Calculated properties

r2SCAN gives the (123) twin boundary in TiSi2 with the C54 structure (with a the shortest axis and c the longest) (remark: a lower structure may exist) a shortest Si–Si interatomic distance of 2.34 Å, a shortest Si-Ti contact of 2.44 Å and a shortest Ti–Ti interatomic distance of 2.75 Å.

r2SCAN gives the Σ33 (714)[11-2] symmetric tilt grain boundary in diamond-cubic Si (remark: may depend on the cell's size) a minimum Si-Si distance of 2.28 Å.